Calculated properties

1. GaAs (F-43m) with F on 6.25% of the As sites (1.4×10²¹ cm⁻³), periodic array of neutral dopants, at the undoped r2SCAN lattice, site symmetry mm2: r2SCAN (remark: not checked against measurements; the host is distorted throughout the cell) mean bond distance between the fluorine atom and its first neighbours 2.535 angstrom, d_min(F–NN) 2.022 angstrom, longest F nearest-neighbor bond length 3.049 angstrom, F off-centering distance 1.18 angstrom, average first-shell distance around the replaced atom in the undoped lattice 2.454 angstrom, calculated bandgap shift caused solely by the dopants' lattice strain 0.139 eV